Computed values

r2SCAN+rVV10 gives Dy2Se2S in Immm a formation energy per atom of -2.24 eV per atom.